{"formula": "AgGaSe3Zn", "sg": "I-42d, tetragonal", "xc": "HSE06+D3", "formation energy per atom [eV/atom]": -0.62}
{"formula": "ordered Ga0.75Al0.25P", "sg": "P-43m, cubic", "xc": "r2SCAN", "formation energy per atom [eV/atom]": -0.58}